Formula; Space group; Method; Remark; Energy of mixing from PdTl6 and NiTl6 in the P4/mmm structure [meV/atom]
NiPdTl12; I4/mmm; r²SCAN; doubtful: the cell and its end members may not have kept one structure; 0.505